First-principles data

SiO2 on diamond(111), mean line of the regular Si atoms inside the amorphous SiO2 in a stack by HSE06 ΔSCF (remark: one small model of the interface) -> core-level Si 2p binding energy (from the valence band maximum of diamond, calibrated to one measured line) 103.09 eV